compound  space group  theory  net magnetic moment [μB per atom]
SrSiS2  P2_1/m  r²SCAN  0.00